Calculations on RuPdO4 (Cmmm, no. 65) with PBEsol yield an atomic volume of 10.5 Å³/atom.

With PBEsol, we obtain for IrAl3 (P2/c, no. 13) an atomic volume of 14.4 Å³/atom.